Simulation summary

Formula  Space group  Case  Theory  Remark  Result
monoclinic PbTcO4Br  C2/m, no. 12  -  r²SCAN+rVV10  -  nearest neighbours (Tc–O) 1.70 Å; nearest neighbours (Pb–O) 2.52 Å; nearest neighbours (Pb–Br) 2.87 Å
cubic ordered Ga0.75Al0.25P  P-43m, no. 215  point defect P_{i}  r²SCAN with HSE06 band edges  -  transition level above valence band (+1/0) 1.12 eV; transition level below conduction band (+1/0) 1.17 eV; transition level above valence band (0/-1) 1.28 eV; transition level below conduction band (0/-1) 1.01 eV
CaTiO3  Cmcm  (010) surface, ending in Ca2O2 over O, from the bulk band edges  DFT-HSE06  -  ionization potential 4.91 eV
tetragonal Ag2ZnSiTe4  I-4, no. 82  point defect V_{Zn}, at the chemical potential limit most favorable to the defect  r²SCAN+rVV10 with HSE06 band edges  further charges may be stable  formation energy with Fermi level at valence band top (charge -1) 1.26 eV; formation energy with Fermi level at valence band top (charge -2) 1.55 eV
rhombohedral KScO2  R-3m, no. 166  point defect H_{i}  DD-RSH-CAM  -  transition level above valence band (+1/-1) 5.07 eV; transition level below conduction band (+1/-1) 2.07 eV
Ca3N2  R-3c  (01-12) surface, ending in Ca over N  DFT-r2SCAN  -  outer atoms move out from slab middle (Ca) -0.09 Å
low quartz (silica)  -  Al_{Si}–N_{O} complex  PBE0  the host may rearrange around Al_Si–N_O(+2)  transition level above valence band (+2/+1) 1.04 eV
PtSi3As2  P1  Si vacancy, site 1a at 0.19 0.75 0.84, in the growth that favours it most  r²SCAN with HSE06 band edges  further charges may be stable  formation energy with Fermi level in mid gap 1.93 eV
β-silicon nitride  -  point defect Zn_{i}  r²SCAN with HSE06 band edges  -  transition level above valence band (+2/+1) 2.44 eV; transition level below conduction band (+2/+1) 3.32 eV; transition level above valence band (+1/0) 3.04 eV; transition level below conduction band (+1/0) 2.73 eV; transition level above valence band (0/-2) 5.49 eV; transition level below conduction band (0/-2) 0.28 eV
2H-barium nickelate  P63/mmc, no. 194  point defect Co_{Ni}  r²SCAN with HSE06 band edges  -  transition level above valence band (+1/0) 1.32 eV; transition level below conduction band (+1/0) 1.93 eV; transition level above valence band (0/-1) 2.14 eV; transition level below conduction band (0/-1) 1.11 eV
wurtzite gallium nitride  -  Mn_{Ga}–S_{N} complex  DFT-HSE06  -  net spin moment (charge +2) 3 μB; net spin moment (charge +1) 4 μB; net spin moment (charge 0) 5 μB
orthorhombic ZnAlON  Pmc21, no. 26  point defect V_{O}  r²SCAN with HSE06 band edges  further charges may be stable  unpaired electrons (charge +2) 0.00; unpaired electrons (charge +1) 1; unpaired electrons (charge 0) 0.00
SrTiO3 (strontium titanate)  -  Ag_{i} diffusion, tetragonal, q=+1  RPA+ on HSE06's orbitals  this method missed its lab check  migration barrier (in all three dimensions) 1.38 eV
rutile magnesium fluoride  -  point defect V_{F}  DD-RSH-CAM  -  transition level above valence band (+1/0) 10.47 eV; transition level below conduction band (+1/0) 3.77 eV; transition level above valence band (0/-1) 11.67 eV; transition level below conduction band (0/-1) 2.57 eV
L12 NiPt3  Pm-3m  dilute Y solute  DFT-r2SCAN  it replaces Ni  heat of solution at saturation 1.09 eV; change of volume 12.7 Å³ per solute atom
monoclinic Sb2Se3 (antimony selenide)  C2/m, no. 12  point defect Mg_{Sb}, 4i Wyckoff site with reduced coordinates (0.3, 0, 0.86)  DD-RSH-CAM  -  transition level above valence band (0/-1) 0.00 eV; transition level below conduction band (0/-1) 0.73 eV